{"compound": "Sr4Au6GaSi", "space_group": "Fmm2", "method": "GGA-PBEsol", "remark": "doubtful: the cell and its end members may not have kept one structure", "mixing energy relative to Sr₂Au₃Ga and Sr₂Au₃Si in the Pmm2 structure [meV/atom]": -2.493}